First-principles data

compound & space group & system & method & calculated electronic gap between occupied and empty levels [eV] \\
\hline
tetragonal NaMnSb & P4/nmm, tetragonal & neutral Sb antisite on the Na site (SbNa), 24-atom simulation cell & PBEsol & 0.000 \\